Computed values

DFT (LDA) run on Mn2Ga2Se5, sheet, two layers, parallel, Se over a deeper Se (remark: doubtful) finished: spin polarisation near the Fermi level = -5.05 %
EV93 run on trigonal TiHfBr6 (P-31m, no. 162) (remark: doubtful: the k-mesh, or the interpolation on it, may be too coarse) finished: spin polarisation near the Fermi level = 61.81 %, largest spin moment on one atom = 0.563 μB